Relaxed structures from a DFT study of randomly placed Ir atoms on Ru sites in Ru (P63/mmc); 6.2 per 100 lattice sites

They can include metastable forms, forms that only their symmetry keeps from distorting, and reference structures, such as a clean host or a free molecule. Many lattices were held, and may come from another functional. Learned potentials proposed many of the starting structures, and made any amorphous part.

A periodic cell (12 Ir and 180 Ru atoms), relaxed in PBEsol with the lattice free:
192
Lattice="5.3791 -9.3164 -8.4819 10.758 -0.0001 8.4819 -5.3788 -9.3163 8.4819" pbc="T T T"
Ru 5.383 -10.864 -5.307
Ru 4.035 -8.539 -5.305
Ru 6.723 -8.544 -5.306
Ru 2.681 -12.419 -3.174
Ru 5.384 -12.426 -3.188
Ru 4.03 -10.088 -3.196
Ru 6.727 -10.089 -3.195
Ru 9.415 -10.101 -3.195
Ru 2.696 -7.76 -3.196
Ru 5.38 -7.769 -3.198
Ru 8.064 -7.757 -3.196
Ru 4.025 -5.436 -3.196
Ir 2.689 -15.528 -1.061
Ru 1.336 -13.194 -1.061
Ru 4.031 -13.202 -1.069
Ru 6.733 -13.207 -1.07
Ru 2.681 -10.867 -1.061
Ir 5.377 -10.866 -1.072
Ru 8.067 -10.874 -1.072
Ru 10.761 -10.88 -1.072
Ir 1.346 -8.55 -1.061
Ru 4.038 -8.54 -1.062
Ru 6.721 -8.537 -1.063
Ir 9.417 -8.534 -1.072
Ru 12.111 -8.534 -1.062
Ru 2.694 -6.205 -1.059
Ir 5.377 -6.213 -1.059
Ru 8.073 -6.206 -1.061
Ru 1.35 -3.872 -1.061
Ru 4.021 -3.882 -1.051
Ru 0.005 -3.101 1.049
Ru -0.002 -17.082 1.057
Ru 2.691 -17.085 1.07
Ru 4.036 -14.756 1.072
Ru 6.733 -14.757 1.063
Ru 1.34 -14.749 1.069
Ru 0.003 -12.422 1.059
Ru 2.682 -12.424 1.062
Ir 5.379 -12.426 1.075
Ru 8.073 -12.433 1.064
Ru 10.759 -12.431 1.06
Ru 1.343 -10.098 1.076
Ru 4.029 -10.084 1.077
Ru 6.722 -10.085 1.076
Ir 9.416 -10.097 1.074
Ru 12.11 -10.096 1.057
Ru 14.791 -10.091 1.056
Ru -0.005 -7.767 1.08
Ru 2.696 -7.765 1.074
Ru 5.377 -7.77 1.076
Ru 8.061 -7.756 1.072
Ru 10.768 -7.752 1.071
Ru 13.45 -7.766 1.059
Ru 1.35 -5.429 1.071
Ru 4.027 -5.432 1.072
Ru 6.733 -5.437 1.063
Ru 9.417 -5.431 1.061
Ru 2.689 -3.106 1.059
Ru 5.373 -3.098 1.05
Ru 1.344 -0.779 1.057
Ru 4.036 -17.86 3.179
Ru -0.001 -15.529 3.173
Ru 2.691 -15.524 3.181
Ru 5.383 -15.53 3.183
Ru 8.07 -15.528 3.185
Ru -1.35 -13.199 3.167
Ru 1.35 -13.199 3.171
Ru 4.031 -13.202 3.19
Ru 6.728 -13.203 3.196
Ru 9.416 -13.201 3.184
Ru 12.094 -13.197 3.179
Ru -0.001 -10.864 3.17
Ru 2.689 -10.871 3.183
Ru 5.378 -10.861 3.199
Ru 8.065 -10.872 3.196
Ru 10.764 -10.877 3.191
Ru 13.442 -10.864 3.179
Ru -1.347 -8.542 3.181
Ru 1.344 -8.538 3.184
Ru 4.034 -8.536 3.186
Ru 6.722 -8.537 3.187
Ru 9.411 -8.53 3.194
Ru 12.106 -8.542 3.178
Ru 0.002 -6.217 3.183
Ru 2.69 -6.21 3.182
Ru 5.376 -6.216 3.186
Ru 8.07 -6.215 3.183
Ru 10.758 -6.206 3.179
Ru 13.448 -6.209 3.176
Ir -1.347 -3.882 3.178
Ru 1.355 -3.88 3.18
Ru 4.023 -3.879 3.18
Ir 6.725 -3.881 3.183
Ru 9.421 -3.879 3.183
Ru 2.691 -1.554 3.179
Ru 5.374 -1.548 3.181
Ru 5.387 -17.074 5.29
Ru 8.069 -17.08 5.3
Ru 1.355 -14.754 5.288
Ru 6.726 -14.752 5.302
Ru 9.412 -14.751 5.303
Ru 4.035 -14.749 5.299
Ru 12.094 -14.749 5.292
Ru -2.696 -12.423 5.297
Ir 0 -12.418 5.301
Ru 2.695 -12.424 5.301
Ru 5.378 -12.422 5.306
Ru 8.071 -12.423 5.303
Ru 10.757 -12.424 5.301
Ru -1.348 -10.086 5.3
Ru 1.347 -10.086 5.301
Ru 4.034 -10.09 5.303
Ru 6.724 -10.093 5.303
Ru 9.412 -10.095 5.303
Ru 12.103 -10.103 5.287
Ru -2.689 -7.773 5.292
Ru 0.003 -7.767 5.301
Ru 2.688 -7.764 5.304
Ru 5.378 -7.763 5.307
Ru 8.065 -7.764 5.301
Ru 10.754 -7.764 5.281
Ru -1.341 -5.44 5.3
Ru 1.348 -5.438 5.302
Ru 4.034 -5.435 5.305
Ru 6.723 -5.44 5.313
Ru 9.409 -5.432 5.292
Ru 12.109 -5.429 5.287
Ru 2.691 -3.109 5.301
Ru 5.374 -3.105 5.31
Ru 8.073 -3.102 5.312
Ru 10.763 -3.105 5.3
Ru 6.725 -0.776 5.302
Ru 9.411 -17.857 7.419
Ru 5.38 -15.52 7.421
Ru 8.072 -15.528 7.421
Ru 10.751 -15.526 7.422
Ru 1.358 -13.201 7.429
Ru 4.037 -13.196 7.422
Ru 6.724 -13.202 7.42
Ru 9.415 -13.195 7.423
Ru -2.69 -10.872 7.422
Ru -0.003 -10.854 7.43
Ru 2.684 -10.873 7.415
Ru 5.387 -10.871 7.413
Ru 8.069 -10.865 7.422
Ru 10.758 -10.878 7.423
Ru -4.036 -8.548 7.421
Ru -1.343 -8.546 7.422
Ru 1.345 -8.54 7.422
Ru 4.033 -8.531 7.415
Ru 6.727 -8.54 7.423
Ru 9.402 -8.544 7.421
Ru 0.008 -6.217 7.421
Ru 2.684 -6.209 7.421
Ru 5.383 -6.211 7.422
Ru 8.059 -6.214 7.423
Ir 10.756 -6.204 7.421
Ru 4.035 -3.885 7.421
Ru 6.722 -3.879 7.424
Ru 9.41 -3.881 7.418
Ru 8.073 -1.551 7.419
Ru 10.76 -1.549 7.421
Ru 6.722 -14.751 9.54
Ru 9.411 -14.752 9.541
Ru 2.692 -12.424 9.531
Ru 5.386 -12.428 9.54
Ru 8.066 -12.42 9.541
Ru -1.343 -10.091 9.542
Ru 1.339 -10.091 9.542
Ir 4.036 -10.093 9.542
Ru 6.731 -10.094 9.545
Ru 9.409 -10.094 9.543
Ru 0.001 -7.768 9.544
Ru 2.686 -7.754 9.542
Ru 5.382 -7.757 9.544
Ru 8.066 -7.768 9.544
Ru 4.034 -5.437 9.543
Ru 6.718 -5.435 9.542
Ru 9.405 -5.439 9.543
Ru 8.066 -3.1 9.531
Ru 6.723 -13.198 11.66
Ru 2.688 -10.865 11.674
Ru 5.384 -10.874 11.672
Ru 8.068 -10.868 11.661
Ru 1.345 -8.538 11.665
Ru 4.034 -8.535 11.673
Ru 6.726 -8.538 11.664
Ru 5.378 -6.209 11.665
Ru 8.062 -6.218 11.661
Ru 4.036 -10.092 13.784
Ru 6.725 -10.094 13.781
Ru 5.378 -7.763 13.782

A periodic cell (12 Ir and 180 Ru atoms), relaxed in PBEsol with the lattice free:
192
Lattice="-8.0614 9.3113 -4.2454 -2.6869 4.6532 12.7304 10.7543 9.3153 -0.0018" pbc="T T T"
Ru -6.714 8.543 -3.198
Ru -5.373 10.867 -3.187
Ru -2.683 10.865 -3.187
Ru -4.03 13.192 -3.186
Ru -1.339 13.195 -3.189
Ru 0.002 15.52 -3.186
Ru 2.687 15.523 -3.202
Ru 1.345 17.848 -3.196
Ir -4.021 5.43 -1.071
Ru -1.33 5.438 -1.061
Ru 1.345 5.434 -1.061
Ru 2.689 7.745 -1.06
Ru -5.371 7.778 -1.075
Ru -2.68 7.77 -1.065
Ru 0.003 7.751 -1.066
Ru -6.713 10.093 -1.065
Ru -4.027 10.088 -1.068
Ru -1.346 10.086 -1.065
Ir 1.337 10.089 -1.062
Ir 4.045 10.089 -1.058
Ru -5.373 12.416 -1.065
Ru -2.682 12.416 -1.069
Ru 0.001 12.428 -1.064
Ru 2.685 12.426 -1.055
Ru 5.382 12.416 -1.054
Ru 8.071 12.414 -1.052
Ru -1.34 14.745 -1.064
Ru 1.348 14.738 -1.065
Ru 4.023 14.741 -1.064
Ru -0.005 17.076 -1.063
Ir 2.69 17.075 -1.066
Ru 6.723 10.086 -1.049
Ru -8.06 10.857 1.05
Ru -2.688 10.855 1.045
Ru -6.71 13.194 1.047
Ru -4.033 13.193 1.043
Ru -1.336 13.199 1.047
Ru 0.003 1.553 1.06
Ru -1.339 3.879 1.059
Ru 1.345 3.878 1.059
Ru -2.665 6.215 1.061
Ru 0.002 6.207 1.062
Ru 2.692 6.204 1.063
Ru 5.378 6.208 1.063
Ru -6.716 8.55 1.067
Ru -4.027 8.546 1.058
Ru -1.342 8.534 1.059
Ru 1.345 8.525 1.071
Ru 4.034 8.528 1.075
Ru 6.721 8.534 1.062
Ru -5.373 10.863 1.054
Ru -0.005 10.867 1.066
Ru 2.69 10.87 1.08
Ru 5.386 10.865 1.074
Ru 8.068 10.867 1.063
Ru 1.345 13.195 1.06
Ru 4.028 13.186 1.064
Ru 6.733 13.175 1.062
Ru -2.686 15.523 1.056
Ru 0.005 15.519 1.057
Ru 2.681 15.517 1.069
Ir 5.372 15.531 1.062
Ru -1.343 17.849 1.059
Ru 1.34 17.853 1.068
Ru 0.002 3.106 3.18
Ir -4.021 5.43 3.196
Ru -1.332 5.435 3.183
Ru 1.347 5.43 3.181
Ru 4.037 5.434 3.181
Ru -5.379 7.78 3.191
Ru -2.678 7.767 3.182
Ru 0.001 7.759 3.182
Ru 2.686 7.755 3.18
Ru 5.379 7.761 3.183
Ru -6.714 10.082 3.182
Ru -4.03 10.082 3.18
Ru -1.347 10.076 3.171
Ru 1.352 10.083 3.172
Ru 4.038 10.089 3.184
Ru 6.727 10.088 3.184
Ru 9.406 10.096 3.18
Ir -8.059 12.418 3.18
Ru -5.373 12.419 3.177
Ir -2.689 12.418 3.177
Ru 0.009 12.428 3.168
Ru 2.683 12.414 3.173
Ru 5.386 12.405 3.175
Ru 8.073 12.408 3.185
Ru -4.033 14.749 3.178
Ru 1.347 14.745 3.179
Ru 4.02 14.747 3.182
Ru -1.339 14.75 3.175
Ru -2.684 17.072 3.179
Ru 0.002 17.073 3.177
Ru 2.691 17.077 3.181
Ru 1.346 19.397 3.179
Ru -1.349 3.883 5.298
Ru -2.675 6.213 5.315
Ru 0.002 6.206 5.305
Ru 2.69 6.211 5.301
Ru -4.03 8.537 5.307
Ru -1.347 8.529 5.306
Ru 1.353 8.531 5.305
Ru 4.032 8.535 5.304
Ru -8.063 10.858 5.311
Ru -5.371 10.863 5.303
Ru -2.692 10.857 5.314
Ir 0.004 10.86 5.305
Ru 2.692 10.854 5.307
Ru 5.381 10.857 5.307
Ru 8.069 10.864 5.306
Ru -9.411 13.194 5.313
Ru -6.711 13.194 5.312
Ru -4.036 13.195 5.312
Ru -1.336 13.201 5.311
Ru 1.34 13.197 5.304
Ir 4.032 13.187 5.307
Ru 6.73 13.181 5.315
Ru -5.37 15.52 5.303
Ru -2.684 15.518 5.3
Ru 0.001 15.519 5.299
Ru 2.686 15.524 5.302
Ru 5.375 15.532 5.313
Ru -4.029 17.848 5.303
Ru -1.342 17.847 5.3
Ru 1.349 17.844 5.297
Ru 4.038 17.855 5.303
Ru 0.001 20.179 5.3
Ru -1.345 5.439 7.428
Ru 1.352 5.438 7.426
Ru -5.373 7.765 7.415
Ru -2.682 7.757 7.429
Ru 0.004 7.757 7.428
Ru 2.691 7.755 7.429
Ru -6.716 10.089 7.417
Ru -4.029 10.089 7.424
Ru -1.347 10.08 7.436
Ru 1.352 10.082 7.44
Ru 4.037 10.087 7.428
Ru 6.723 10.086 7.426
Ru -8.06 12.417 7.423
Ru -5.37 12.417 7.423
Ru -2.685 12.415 7.428
Ru 0.003 12.418 7.437
Ru 2.683 12.41 7.438
Ru 5.387 12.409 7.437
Ru 8.059 12.418 7.426
Ru -6.714 14.745 7.423
Ru -4.03 14.744 7.422
Ru -1.343 14.745 7.419
Ru 1.347 14.744 7.421
Ru 4.03 14.747 7.424
Ru 6.732 14.742 7.417
Ru -5.371 17.07 7.422
Ru -2.686 17.071 7.419
Ru -0.002 17.069 7.408
Ru 2.697 17.07 7.41
Ru -1.341 19.399 7.42
Ru 1.346 19.406 7.406
Ru 0.004 21.728 7.419
Ru 0 6.209 9.549
Ru -4.029 8.54 9.547
Ru -1.341 8.532 9.549
Ru 1.346 8.531 9.549
Ru -8.062 10.868 9.53
Ru -5.366 10.866 9.534
Ru -2.689 10.856 9.544
Ru 0.001 10.859 9.549
Ru 2.692 10.863 9.547
Ru 5.38 10.859 9.548
Ru -6.716 13.192 9.541
Ru -4.03 13.189 9.541
Ru -1.34 13.188 9.534
Ru 1.346 13.183 9.537
Ru 4.029 13.185 9.547
Ru 6.728 13.186 9.55
Ru -2.693 15.523 9.533
Ru 0.001 15.518 9.523
Ru 2.694 15.516 9.532
Ir 5.382 15.519 9.545
Ru -1.349 17.846 9.536
Ir 1.345 17.849 9.536
Ru 4.043 17.851 9.531
Ru -2.681 6.204 9.551
Ru -1.34 5.434 11.67
Ru -2.685 7.757 11.671
Ru 0.002 7.759 11.669
Ru 1.348 10.088 11.669
Ru 4.032 10.09 11.668
Ru 2.693 12.405 11.671
Ru 5.376 12.414 11.67
Ru 6.725 14.744 11.68

A periodic cell (12 Ir and 180 Ru atoms), relaxed in PBEsol with the lattice free:
192
Lattice="1.3389 -2.3196 12.7207 -12.1108 -6.9916 0.0004 6.7188 -11.636 -4.2497" pbc="T T T"
Ru -5.391 -17.076 -3.188
Ru -2.701 -17.076 -3.19
Ru -4.044 -14.749 -3.189
Ru -1.356 -14.747 -3.19
Ru 1.326 -14.746 -3.204
Ru -0.017 -12.417 -3.192
Ir 2.684 -12.411 -3.194
Ru 5.381 -12.409 -3.193
Ru 4.03 -10.081 -3.19
Ru -4.049 -17.853 -1.07
Ru -5.398 -15.525 -1.079
Ru -2.695 -15.522 -1.08
Ru -0.014 -15.516 -1.072
Ru -6.73 -13.199 -1.075
Ru -4.045 -13.188 -1.08
Ru -1.358 -13.195 -1.078
Ru 1.332 -13.19 -1.072
Ru 4.033 -13.179 -1.059
Ru -8.077 -10.861 -1.071
Ru -5.386 -10.863 -1.068
Ru -2.698 -10.862 -1.071
Ru -0.006 -10.858 -1.076
Ru 2.686 -10.855 -1.059
Ru 5.374 -10.86 -1.069
Ru -6.731 -8.539 -1.063
Ru -4.041 -8.537 -1.066
Ru -1.352 -8.535 -1.067
Ru 1.339 -8.532 -1.067
Ru 4.03 -8.536 -1.069
Ru -2.695 -6.213 -1.064
Ru -0.005 -6.209 -1.066
Ru 2.681 -6.209 -1.076
Ru 1.342 -3.876 -1.065
Ru -5.401 -17.076 1.048
Ru -2.701 -17.071 1.04
Ru -2.707 -12.415 1.042
Ru -4.05 -10.086 1.046
Ru -1.352 -10.082 1.043
Ru -0.004 -7.761 1.048
Ru -4.044 -5.441 1.044
Ru -1.346 -5.436 1.04
Ru -2.687 -3.105 1.036
Ru 0.005 -3.096 1.045
Ru -6.741 -14.753 1.054
Ru -1.354 -14.751 1.051
Ir -4.048 -14.744 1.05
Ru 1.329 -14.744 1.064
Ir -8.082 -12.418 1.054
Ru -5.385 -12.412 1.054
Ir -0.007 -12.415 1.053
Ru 2.687 -12.413 1.058
Ru 5.371 -12.407 1.053
Ru -9.424 -10.086 1.057
Ru -6.731 -10.087 1.058
Ru 1.341 -10.075 1.052
Ru 4.027 -10.085 1.055
Ru -10.767 -7.767 1.059
Ru -8.077 -7.764 1.058
Ru -5.391 -7.765 1.055
Ru -2.698 -7.763 1.051
Ru 2.684 -7.765 1.053
Ru -6.73 -5.435 1.056
Ru 1.337 -5.432 1.053
Ru -4.051 -17.849 3.16
Ir -1.357 -17.845 3.172
Ru -5.397 -15.517 3.175
Ru -2.7 -15.514 3.184
Ru -0.009 -15.51 3.177
Ru 2.675 -15.514 3.178
Ru -6.735 -13.193 3.183
Ru -4.045 -13.194 3.188
Ru -1.357 -13.196 3.186
Ru 1.337 -13.192 3.186
Ru 4.025 -13.182 3.174
Ru 6.717 -13.182 3.171
Ru -8.08 -10.86 3.188
Ru -5.394 -10.86 3.181
Ir -2.701 -10.862 3.178
Ru -0.001 -10.857 3.184
Ru 2.68 -10.858 3.175
Ru 5.37 -10.863 3.164
Ru -9.422 -8.54 3.178
Ru -6.731 -8.537 3.18
Ru -4.047 -8.528 3.174
Ru -1.355 -8.531 3.163
Ru 1.344 -8.533 3.164
Ru 4.026 -8.532 3.175
Ru -8.075 -6.209 3.175
Ru -5.388 -6.22 3.175
Ru -2.703 -6.222 3.165
Ru 0.001 -6.214 3.156
Ru 2.682 -6.204 3.183
Ir -4.049 -3.882 3.178
Ir -1.338 -3.872 3.168
Ru 1.345 -3.869 3.176
Ru 0.005 -1.541 3.18
Ru -4.047 -19.403 5.294
Ir -5.397 -17.073 5.294
Ru -2.702 -17.068 5.305
Ru -0.012 -17.064 5.302
Ru -6.744 -14.744 5.285
Ru -4.044 -14.74 5.3
Ru -1.358 -14.739 5.297
Ru 1.332 -14.74 5.296
Ru 4.026 -14.734 5.289
Ru -8.087 -12.417 5.291
Ru -5.387 -12.415 5.289
Ru -2.702 -12.418 5.307
Ru -0.009 -12.414 5.302
Ru 2.679 -12.409 5.293
Ru 5.365 -12.412 5.294
Ru -9.426 -10.088 5.297
Ru -6.736 -10.088 5.296
Ru -4.05 -10.08 5.307
Ru -1.355 -10.086 5.309
Ru 1.342 -10.083 5.296
Ru 4.017 -10.083 5.292
Ru -10.766 -7.77 5.301
Ru -8.08 -7.764 5.287
Ru -5.385 -7.762 5.299
Ru -2.71 -7.766 5.302
Ir -0.001 -7.765 5.3
Ru 2.686 -7.756 5.295
Ru -6.725 -5.433 5.291
Ru -4.052 -5.438 5.311
Ir -1.352 -5.43 5.313
Ru 1.349 -5.422 5.297
Ru -2.693 -3.096 5.321
Ru 0.005 -3.09 5.312
Ru -4.048 -17.844 7.423
Ru -1.36 -17.843 7.416
Ru -5.393 -15.518 7.428
Ru -2.702 -15.513 7.418
Ru -0.014 -15.511 7.412
Ru 2.671 -15.513 7.399
Ir -6.738 -13.188 7.419
Ru -4.039 -13.188 7.418
Ru -1.359 -13.187 7.417
Ru 1.332 -13.185 7.412
Ru 4.022 -13.176 7.403
Ru 6.718 -13.181 7.412
Ru -8.085 -10.857 7.419
Ru -5.389 -10.854 7.418
Ru -2.702 -10.861 7.422
Ru -0.009 -10.86 7.417
Ru 2.68 -10.854 7.414
Ru 5.365 -10.857 7.423
Ru -9.423 -8.545 7.42
Ru -6.732 -8.541 7.418
Ru -4.047 -8.536 7.422
Ru -1.359 -8.536 7.43
Ru 1.344 -8.534 7.43
Ru 4.024 -8.533 7.418
Ru -5.38 -6.208 7.423
Ru -2.709 -6.21 7.432
Ru 0.003 -6.202 7.44
Ru 2.678 -6.198 7.421
Ru -1.347 -3.867 7.435
Ru 1.347 -3.869 7.421
Ru -5.398 -17.073 9.538
Ru -6.74 -14.746 9.546
Ru -4.047 -14.738 9.537
Ru -1.358 -14.737 9.535
Ru -8.089 -12.411 9.549
Ru -5.386 -12.407 9.548
Ru -2.702 -12.412 9.538
Ru -0.013 -12.408 9.533
Ru 2.674 -12.399 9.533
Ru -9.427 -10.085 9.542
Ru -6.737 -10.084 9.542
Ru -4.048 -10.084 9.54
Ru -1.357 -10.083 9.537
Ru 1.335 -10.085 9.537
Ru 4.021 -10.082 9.536
Ru -5.389 -7.76 9.542
Ru -2.703 -7.758 9.538
Ru -0.009 -7.754 9.542
Ru 2.68 -7.754 9.539
Ru -4.044 -5.433 9.541
Ru -1.351 -5.427 9.539
Ru 1.34 -5.424 9.539
Ru -0.003 -3.096 9.541
Ru -8.08 -7.765 9.552
Ru -1.344 -3.875 11.649
Ru -8.084 -10.859 11.659
Ru -9.424 -8.537 11.663
Ru -6.734 -8.534 11.661
Ru -4.045 -8.532 11.658
Ru -5.389 -6.203 11.659
Ru -2.7 -6.204 11.654
Ru -0.006 -6.199 11.653
Ru 1.342 -3.868 11.658
